DFT results

Q: What does DFT (PBE) give for Fe2TeSO8F2 (C2, #5) (remark: not the ground state; doubtful: it includes the strain energy of another functional's geometry)?
A: The ΔH_mix relative to FeTeO4F (C2/c) and FeSO4F (C2/c) is 14.15 meV/atom.